Calculated properties

| Crystal | Space group | System | Method | ΔHf [eV/atom] |
|---|---|---|---|---|
| Ba4Nb1.75Ta0.25O9 | P63/m | random solid solution | r²SCAN | -3.16 |
| CuAlTe1.792Se0.208 | I-42d | random alloy | r2SCAN+rVV10 | -0.43 |
| Be2ZnSe3 | Cc | - | r²SCAN | -0.90 |
| BaCaCuO3 | Immm | random solid solution | r²SCAN | -2.25 |
| Sr2V0.25Sn0.75O4 | I4/mmm | random alloy | r2SCAN+U | -2.79 |
| Ag2Ga2Te3Se | C2 | - | r2SCAN+rVV10 | -0.35 |
| Mg0.625Zn0.375GeO3 | R-3 | random solid solution | r²SCAN | -2.12 |
| lanthanum disilicate (La2Si2O7) | P1 | - | r²SCAN | -3.47 |